Computed values

compound & method & interface energy [J/m²] \\
\hline
MoB/BeTe(001) interface & r2SCAN meta-GGA & 2.09 \\